DFT results

hexagonal Ag3 Ga1 (space group P-6m2, no. 187)
functional: r²SCAN
per-atom electron population of the occupied Ag(4d) states: 9.8
silver 4d band centre (filled states only, Fermi level at zero): -4.95 eV
per-atom electron population of the occupied Ga(4s) states: 1.3
gallium 4s band centre (filled states only, Fermi level at zero): -6.12 eV
per-atom electron population of the occupied Ga(4p) states: 2.3
gallium 4p band centre (filled states only, Fermi level at zero): -4.08 eV

rhombohedral Cs1 O8 Te3 Y1 (space group R-3, no. 148)
functional: r²SCAN
per-atom electron population of the occupied Cs(5p) states: 6.0
VBM-referenced center of mass of the occupied Cs 5p partial DOS: -6.37 eV
per-atom electron population of the occupied Y(4d) states: 1.2
VBM-referenced center of mass of the occupied Y 4d partial DOS: -3.10 eV
per-atom electron population of the occupied Te(5s) states: 1.3
VBM-referenced center of mass of the occupied Te 5s partial DOS: -7.94 eV